single Li atom on free-standing monolayer 1H-MoSe2 with a V_MoSe6 vacancy complex (one Mo and its six Se neighbours missing)
functional: r²SCAN+rVV10
remark: this method missed its lab check; the top is a crossing of two electronic states; the empty opening is metastable
saddle-point energy for passing through, measured from the free-atom limit: -3.21 eV
ETS for penetration vs. bulk Li: -1.59 eV
energy relative to an adatom on the pristine sheet at the transition state for passing through: -1.61 eV

Σ21 (541)[-111] symmetric tilt grain boundary in CsCl-type RhAl
functional: GGA-PBEsol
remark: not checked against measurements
grain-boundary energy, γGB: 1.420 J m⁻²

N on O's site in amorphous In-Zn oxide (In:Zn = 1:2), at an O site originally bonded to Zn at 1.86 Å, Zn at 1.90 Å, Zn at 1.90 Å, Fermi level at the conduction band minimum, against ½N2 and ½O2
functional: HSE06 (relaxed in HSE06)
remark: a learned potential made the glass; not checked against measurements, and a related check on crystals missed; one site in one model
formation energy in charge state +1: 5.01 eV
formation energy in charge state 0: 4.51 eV
formation energy in charge state -1: 4.15 eV

amorphous HfO2 with 6.7 OH per nm², reaction Zr(NMe2)4 → ZrC8H24N4(H)* (in which the surface's O-H bond parts, with what it took from the surface in brackets; Zr(NMe2)4 = tetrakis(dimethylamido)zirconium), 1.19 nm² cell
functional: HSE06-D3(BJ)//r²SCAN+rVV10
remark: not checked against measurements; one patch of a glass that a learned potential made
reaction energy from the separated reactants to the adsorbed products: -3.02 eV

otherwise H-covered Si(001)-2×1 with rebonded SB steps, reaction AsH3(g) → AsH2* + H* (dissociative adsorption; AsH2 goes to the Si atom and H to the Ge atom) at two neighbouring rebonded atoms at a step's foot (bare Si and bare Ge), 4.73 nm² cell
functional: r²SCAN+rVV10
As-Si bond length of the newly formed bond in the product: 2.38 Å
H-Ge bond length of the newly formed bond in the product: 1.54 Å

O-deficient site (V_O) with 2 H added, close to the a-Al2O3/a-SiO2 interface, 2.1 Å into the amorphous Al2O3 from interface 1
functional: r2SCAN meta-GGA
remark: one site in one model; a metastable level in HSE06; the same calculation in HSE06 missed its lab check
E(+2/+1) − EV, with EV of amorphous Al2O3: 3.66 eV
E(+1/0) − EV, with EV of amorphous Al2O3: 0.87 eV

TaN in P-6m2, WC-type structure, under a constant hydrostatic pressure of 4 GPa, in tension along [0001], other stresses relaxed, stress and strain counted from the hydrostatic state
functional: GGA-PBEsol
remark: not checked against measurements; in r2SCAN an instability sets in before the peak
ideal tensile strength (first maximum of the true stress): 123.4 GPa
engineering tensile strain at peak stress: 32.5 %

reaction MoH2(EtCp)2* → MoH2(EtCp)* + (EtCp)* on Mo(110)
functional: rev-vdW-DF2
remark: this method missed its lab check; it probably has a faster way to split
reaction barrier measured from the adsorbed reactant: 0.36 eV
transition-state energy referenced to the vapor-phase reactant: -4.41 eV

SiF3N(CH3)2 dissociation into N(CH3)2 and SiF3 on the Si-terminated (011) surface of IrSi (lattice axes b < a < c)
functional: r²SCAN+rVV10//rev-vdW-DF2
remark: not checked against measurements
energy of reaction with all species adsorbed separately: -0.81 eV

gas-phase reaction SiCl2(OH)2 → SiCl(OH)2 + Cl
functional: a collision-limit estimate on ωB97M(2)//PBE0-D3(BJ)
remark: not checked against measurements
upper-bound log10 k(p→∞) at 200 °C, with k in s⁻¹: -35.7
upper-bound log10 k(p→∞) at 300 °C, with k in s⁻¹: -26.4
upper-bound log10 k(p→∞) at 400 °C, with k in s⁻¹: -19.9

gas-phase dissociation HfCl(NMe2)2⁻ → HfCl(NMe2) + NMe2⁻
functional: ωB97M-V//ωB97X-D3(BJ)
remark: not checked against measurements; the spin-orbit correction may lower a closed shell slightly too much
fragmentation energy at 0 K: 3.78 eV

pristine cobalt (0001) substrate, surface Co atom (bonded to H and 9 Co, and to C of the adsorbate; 0.1 Å above the adsorbate-free surface's top heavy atom) beside reacted Pt(MeCp)Me3 (split into C7H10Pt (on Co) and 2 × CH3 (on Co)), coverage 1.19 per nm²
functional: r²SCAN ΔSCF on r²SCAN+rVV10 geometries
remark: its lab check passed, but had no case like this; its calibration, in a metal, may not carry over; other products may be lower; about the mean of a spin-split line
Co 2p3/2 core-level binding energy (CLBE, Fermi-level reference, aligned to one measured peak): 778.40 eV

4H-SiC in P6_3mc, zinc replacing carbon, 4H polytype, hexagonal (h) C site, charge +1, 3 unpaired electrons, no free-carrier scattering, 1e20 defects/cm³, 300 K, relaxation-time approximation
functional: PBEsol (partly with r²SCAN force constants) + T-matrix and Boltzmann transport
remark: the same calculation in r2SCAN missed its lab check on dopants that give free carriers; the defect's scattering is probably a little low; leaves out scattering by the defect's spin or reorientation; from a small supercell, whose images affect the defect strongly
phonon frequency f_50 at 50% of the accumulated κph: 2.6 THz
phonon mean free path at 50% cumulative thermal conductivity: 1200 nm

ZrAl3 in I4/mmm, (112) surface, outer planes as cut: AlZr/Al2/AlZr/Al2 at depths of 0.0/0.7/1.4/2.1 Å, axes: 4.0 × 4.0 × 17.3 Å
functional: r²SCAN+rVV10//rev-vdW-DF2
remark: not checked against measurements
specific surface energy (at mid-range chemical potentials): 2.13 J m⁻²

gas-phase dissociation AlMe(AsH3) → Al(AsH3) + CH3
functional: B2GP-PLYP-D3(BJ)//ωB97X-D3(BJ)
remark: not checked against measurements
D_0: 2.84 eV

β-Si3N4(0001) surface with 6.0 NH2 and 6.0 NH groups per nm², surface N atom (bonded to 2 H and Si, and to Hf of the adsorbate; 0.1 Å above the adsorbate-free surface's top heavy atom) beside the adsorbed product of the step N-Hf(NH2)(NMe2)2* + NH3 → N-Hf(NH2)2(NMe2)* + HNMe2 (earlier: Hf(NMe2)4 binds at N-H and loses NMe2 as HNMe2, then NH3 replaces the grafted group's NMe2 with NH2, releasing HNMe2), coverage 0.67 per nm²
functional: HSE06 ΔSCF on r²SCAN+rVV10 geometries
remark: its lab check passed, but had no case like this; the product may have lower forms
N 1s binding energy (referenced to the vacuum level of the adsorbate-free surface, calibrated to one measured line): 402.66 eV
N 1s CLS relative to the substrate component: 2.22 eV